We ran r²SCAN on F on O's site in α-quartz SiO2 [P3221] (charge -1, C1 symmetry, atom: the defect's F, with 1 Si as neighbours) and found that its on-site force constant (stiffest axis, with all other atoms held) is 19.7 eV/Å², its on-site force constant (middle axis, with all other atoms held) is 5.56 eV/Å² and its on-site force constant (softest axis, with all other atoms held) is 4.90 eV/Å².